[G0W0@r2SCAN] K2NaBiO4 (P2/c), against: water: one-shot GW band gap = 3.27 eV
[G0W0@r2SCAN] BaMoS4 (I41/a): one-shot GW band gap = 2.08 eV
[G0W0@r2SCAN] NaAcTe2 (R-3m): one-shot GW band gap = 2.77 eV
[G0W0@r2SCAN] Sr4Sm4Ga3AlO16 (P-1), against: CdTe (remark: 4f levels left out): one-shot GW band gap = 6.27 eV